Simulation summary

Compound & Symmetry & Functional & Result \\
\hline
K2TlAsBr6 & No. 146 & DFT (LDA) & hole effective mass (harmonic mean over directions) 0.238 m_0 \\
TiNbMoGe & No. 99 & DFT-HSE06 & lowest Γ-point phonon frequency excluding acoustic modes (imaginary reported as negative) 161.8 cm⁻¹ \\